Calculated properties

## substrate-free HfO2 film 6 cation layers thick, cut parallel to the (001) plane of the monoclinic P21/c crystal, NH groups replacing surface oxygen one for one, 2 per 26 Å² on each face
LDA on r2SCAN+rVV10 geometries results
remark: not checked against measurements; sensitive to the arrangement of H
abs(E_vac(top face) − E_vac(bottom face)): 0.00 eV

## a free-standing (110) film of 8 cation layers cut from polar orthorhombic (Pca21) ZrO2, polar axis c, with 3 H2O taken up on each face per 37 Å² cell
LDA on r2SCAN+rVV10 geometries results
remark: not checked against measurements; sensitive to the arrangement of H
abs(E_vac(top face) − E_vac(bottom face)): 0.01 eV

## a free-standing (100) film of 6 cation layers cut from antipolar orthorhombic (Pbca) Hf0.5Zr0.5O2, indexed on a 10.0 × 5.2 × 5.1 Å cell, Hf and Zr in alternate planes, with 2 × (O replaced by NH) on each face per 27 Å² cell
HSE06 on r2SCAN+rVV10 geometries results
remark: not checked against measurements; sensitive to the arrangement of H
abs(E_vac(top face) − E_vac(bottom face)): 0.00 eV
Δ(E_vac − E_VBM) relative to the bare film (bulk VBM, mean of the two faces): -1.61 eV